Computed values

With hybrid DFT (HSE06), we obtain for V_N in AlN (charge 0, spin 1/2, about Cs symmetry, nucleus: Al with 3 N at 1.89 to 1.93 Å, 3.12 Å from the atom with the most spin, mean of 3 alike) a quadrupole coupling eQVzz/h of ²⁷Al of 7.20 MHz, a field-gradient asymmetry η of 0.36, a net spin on the atom (in its Voronoi cell) of 0.154 electrons, a net s spin on the atom (in its PAW sphere) of 0.018 electrons, a net p spin on the atom (in its PAW sphere) of 0.029 electrons and a net d spin on the atom (in its PAW sphere) of 0.009 electrons.
With DD-PBE0 on HSE06 geometries, we obtain for Cu on Al's site in α-Al2O3 (R-3c) (charge -1, spin 1/2, about C1 symmetry, nucleus: Al with 6 O at 1.84 to 2.00 Å, 2.77 Å from the atom with the most spin) a quadrupole coupling eQVzz/h of ²⁷Al of 1.84 MHz and a net spin on the atom (in its Voronoi cell) of -0.001 electrons.